Calculated properties

DFT (r2SCAN) predicts that La on W's site at the top of the slip by 1/2[1-11] on (110) in W (Im-3m) has a Bader charge of La (on the site nearest the fault plane) of 0.60 e, a distance from La to its nearest atom (on the site nearest the fault plane) of 2.791 Å, a Bader charge of La (far from the fault) of 0.42 e, a distance from La to its nearest atom (far from the fault) of 2.788 Å and a relaxation volume (far from the fault) of 7.8 Å³.

DFT (r2SCAN) gives La on Mo's site at the coherent twin boundary on (112) in Mo (Im-3m, No. 229) a Bader charge of La (on the site nearest the fault plane) of 0.52 e, a distance from La to its nearest atom (on the site nearest the fault plane) of 2.82 Å, a Bader charge of La (far from the fault) of 0.42 e, a distance from La to its nearest atom (far from the fault) of 2.778 Å and a relaxation volume (far from the fault) of 8.8 Å³.